* CuHg2GaSe4 (space group Ama2): mBEEF calculated band gap Eg 0.0 eV
* Al8N2P4SbAs (space group Fmm2), +3% uniaxial strain along [001]: HSE06 calculated band gap Eg 0.5 eV
* WNiCoCu (space group F-43m), on the lattice of WRhCoCu: PBEsol calculated band gap Eg 0.0 eV
* RbSmO2 (space group R-3m): BEEF-vdW calculated band gap Eg 0.0 eV
* RhNi7 (space group Fm-3m): r2SCAN-L calculated band gap Eg 0.0 eV
* MoTa2Se3Te3 (space group P3m1), lattice fixed to that of MoPt2Se3Te3: LDA calculated band gap Eg 0.0 eV
* HfTe2 (space group P63mc), +1.6% biaxial strain in the (0001) plane, other dimensions held: HSE06+D3(BJ) calculated band gap Eg 0.3 eV
* B7N3Sb2As2 (space group P1): LDA calculated band gap Eg 1.3 eV